## C4 Hf1 Si3 (P3m1, No. 156), on the lattice of TiSi3C4
DFT-PBEsol results
calculated band gap: 0.8 eV